DFT results

- rhombohedral In3AlMg2Se8 (R-3m): r2SCAN conduction-band effective mass 0.35 m_e
- rhombohedral RbSe3Br (R3m): r2SCAN (remark: doubtful) conduction-band effective mass 1.90 m_e
- HfPt2Se6 (R-3): r2SCAN+D3(BJ) conduction-band effective mass 0.68 m_e
- monoclinic BaRbBO3 (C2/m): r2SCAN conduction-band effective mass 0.59 m_e
- monoclinic Nb2SrO6 (C2/m): PBEsol conduction-band effective mass 1.09 m_e
- trigonal VBrCl (P3m1): r2SCAN+D3(BJ) (remark: not the ground state) conduction-band effective mass 1.32 m_e
- cubic InRhTiMg (F-43m): TM conduction-band effective mass 1.23 m_e
- tetragonal GaAsS4 (I-4): TASK conduction-band effective mass 0.96 m_e
- rhombohedral MgGeO3 (R32): MS0 conduction-band effective mass 0.32 m_e
- VPtAl (F-43m): r2SCAN (remark: doubtful: the gap is so narrow that the bands may be inverted) conduction-band effective mass 0.15 m_e
- triclinic GaAlIn2Se6 (P1): MS2 conduction-band effective mass 0.20 m_e
- monoclinic Ca4PBiBrCl (P2/m): PBEsol conduction-band effective mass 0.31 m_e
- monoclinic InScN2 (P2/m): SCAN conduction-band effective mass 0.42 m_e
- rhombohedral Bi2Au3KRb2 (R-3m): r2SCAN conduction-band effective mass 0.32 m_e
- trigonal Ga4YBN6 (P3m1): r2SCAN conduction-band effective mass 0.22 m_e
- Ca2SnGeSe4 (P2/m): LDA conduction-band effective mass 0.20 m_e